DFT results

Zn₂MgWO₆ (P2₁/c, no. 14) was studied in DFT (r2SCAN), where its E_onset (α = 10 μm⁻¹) equals 3.406 eV, its power reflection coefficient at 589 nm equals 18.02 %, its refractive index at 589 nm equals 2.476, its 589 nm extinction coefficient equals 0.000, its refractive index at 193 nm equals 1.605 and its 193 nm extinction coefficient equals 0.589.
Within mBJ, VCoNiSi₃ (R3m, no. 160) is found to have an E_onset (α = 10 μm⁻¹) of 1.109 eV, a power reflection coefficient at 589 nm of 52.44 %, a refractive index at 589 nm of 4.938, a 589 nm extinction coefficient of 2.504, a refractive index at 193 nm of 1.657 and a 193 nm extinction coefficient of 2.607.
PbCu₂SiTe₄ (I222, no. 23) was studied in B1WC (remark: doubtful), where its E_onset (α = 10 μm⁻¹) equals 2.091 eV, its power reflection coefficient at 589 nm equals 39.48 %, its refractive index at 589 nm equals 4.322, its 589 nm extinction coefficient equals 0.488, its refractive index at 193 nm equals 1.427 and its 193 nm extinction coefficient equals 2.231.
Within DFT-PBEsol, Ruddlesden-Popper Ba2ZrO4 (I4/mmm) (+2% uniaxial strain along [001]) is found to have an E_onset (α = 10 μm⁻¹) of 4.142 eV, a power reflection coefficient at 589 nm of 14.98 %, a refractive index at 589 nm of 2.263, a 589 nm extinction coefficient of 0.000, a refractive index at 193 nm of 2.158 and a 193 nm extinction coefficient of 1.104.
Within HSE06+D3, C3H3BrO2 (Cmc21) (at 2 GPa) is found to have an E_onset (α = 10 μm⁻¹) of 4.025 eV, a power reflection coefficient at 589 nm of 9.241 %, a refractive index at 589 nm of 1.873, a 589 nm extinction coefficient of 0.000, a refractive index at 193 nm of 2.093 and a 193 nm extinction coefficient of 0.213.
Within MS-B86bl, LiNbO3-type ZnGeO₃ (R3c, no. 161) is found to have an E_onset (α = 10 μm⁻¹) of 3.572 eV, a power reflection coefficient at 589 nm of 14.77 %, a refractive index at 589 nm of 2.248, a 589 nm extinction coefficient of 0.015, a refractive index at 193 nm of 2.278 and a 193 nm extinction coefficient of 0.658.
Within DD-r2SCANH, InTeO₃H (P1̄, no. 2) is found to have an E_onset (α = 10 μm⁻¹) of 4.840 eV, a power reflection coefficient at 589 nm of 11.31 %, a refractive index at 589 nm of 2.014, a 589 nm extinction coefficient of 0.000, a refractive index at 193 nm of 2.430 and a 193 nm extinction coefficient of 0.820.
Within N12-SX, Pb2HgSn3S6 (C2/m) is found to have an E_onset (α = 10 μm⁻¹) of 1.360 eV, a power reflection coefficient at 589 nm of 47.28 %, a refractive index at 589 nm of 4.833, a 589 nm extinction coefficient of 1.626, a refractive index at 193 nm of 0.974 and a 193 nm extinction coefficient of 2.091.
RhAsS (Pmn2₁, no. 31) was studied in DFT-PBEsol, where its E_onset (α = 10 μm⁻¹) equals 1.448 eV, its power reflection coefficient at 589 nm equals 49.75 %, its refractive index at 589 nm equals 4.810, its 589 nm extinction coefficient equals 2.128, its refractive index at 193 nm equals 1.374 and its 193 nm extinction coefficient equals 2.100.
BaTiAs₂O₈ (P3̄, no. 147) was studied in DFT-PBEsol, where its E_onset (α = 10 μm⁻¹) equals 3.365 eV, its power reflection coefficient at 589 nm equals 13.71 %, its refractive index at 589 nm equals 2.176, its 589 nm extinction coefficient equals 0.000, its refractive index at 193 nm equals 1.813 and its 193 nm extinction coefficient equals 0.939.
Within DFT-PBEsol, ZnInAsSe (R3m, no. 160) (ε_biax = +3% in the (0001) plane) is found to have an E_onset (α = 10 μm⁻¹) of 1.707 eV, a power reflection coefficient at 589 nm of 36.99 %, a refractive index at 589 nm of 3.887, a 589 nm extinction coefficient of 0.891, a refractive index at 193 nm of 1.379 and a 193 nm extinction coefficient of 2.269.
Within hybrid DFT (HSE06), pyrochlore Bi₂Sn₂O₇ (Fd3̄m, no. 227) (under uniaxial strain of +2% in the [110] direction, other dimensions fixed) is found to have an E_onset (α = 10 μm⁻¹) of 4.623 eV, a power reflection coefficient at 589 nm of 15.55 %, a refractive index at 589 nm of 2.302, a 589 nm extinction coefficient of 0.000, a refractive index at 193 nm of 2.657 and a 193 nm extinction coefficient of 1.454.